Computed values

Q: What does r²SCAN+rVV10 give for a freestanding HfO2 membrane with (111) faces and 5 cation layers, derived from the cubic Fm-3m polymorph (in-plane lattice relaxed, with areas as cut, bare, held to its symmetry) (remark: not checked against measurements; keeps its phase only while its symmetry is held)?
A: The average nearest-neighbour bond length in cation plane 1 counted inwards from the surface (mean of upper and lower faces) is 2.165 Å, the average nearest-neighbour bond length in cation plane 2 counted inwards from the surface (mean of upper and lower faces) is 2.165 Å and the average nearest-neighbour bond length in cation plane 3 counted inwards from the surface (mean of upper and lower faces) is 2.169 Å.

Q: What does r²SCAN+rVV10 give for an unsupported (111) nanosheet comprising 5 cationic layers of orthorhombic Pca21-Hf0.5Zr0.5O2 (polar axis c, Hf and Zr in alternate planes, with 2 H2O taken up on each face and 1 × (H⁺ taken off on the positive face and H⁺ added on the negative face) per 45 Å² cell) (remark: not checked against measurements)?
A: The average bond distance in metal layer 1 counting from the positively polarised surface is 2.157 Å, the average bond distance in metal layer 2 counting from the positively polarised surface is 2.141 Å, the average bond distance in metal layer 3 counting from the positively polarised surface is 2.140 Å, the average bond distance in metal layer 4 counting from the positively polarised surface is 2.138 Å and the average bond distance in metal layer 5 counting from the positively polarised surface is 2.125 Å.

Q: What does r²SCAN+rVV10 give for an isolated AlN(11-20) slab of 16 cation planes built from the P6_3mc wurtzite phase (bare) (remark: not checked against measurements)?
A: The average nearest-neighbour bond length in cation plane 1 counted inwards from the surface (mean of upper and lower faces) is 1.807 Å, the average nearest-neighbour bond length in cation plane 2 counted inwards from the surface (mean of upper and lower faces) is 1.883 Å, the average nearest-neighbour bond length in cation plane 3 counted inwards from the surface (mean of upper and lower faces) is 1.893 Å, the average nearest-neighbour bond length in cation plane 4 counted inwards from the surface (mean of upper and lower faces) is 1.887 Å, the average nearest-neighbour bond length in cation plane 5 counted inwards from the surface (mean of upper and lower faces) is 1.888 Å and the average nearest-neighbour bond length in cation plane 6 counted inwards from the surface (mean of upper and lower faces) is 1.888 Å.

Q: What does r²SCAN+rVV10 give for a freestanding Ga2O3 membrane with (010) faces and 10 cation layers, taken from the β polymorph (C2/m) (indexed on a 12.2 × 3.0 × 5.8 Å cell, with 7 H2O taken up on each face per 69 Å² cell) (remark: not checked against measurements)?
A: The average nearest-neighbour bond length in cation plane 1 counted inwards from the surface (mean of upper and lower faces) is 1.923 Å, the average nearest-neighbour bond length in cation plane 2 counted inwards from the surface (mean of upper and lower faces) is 1.927 Å, the average nearest-neighbour bond length in cation plane 3 counted inwards from the surface (mean of upper and lower faces) is 1.929 Å, the average nearest-neighbour bond length in cation plane 4 counted inwards from the surface (mean of upper and lower faces) is 1.930 Å and the average nearest-neighbour bond length in cation plane 5 counted inwards from the surface (mean of upper and lower faces) is 1.930 Å.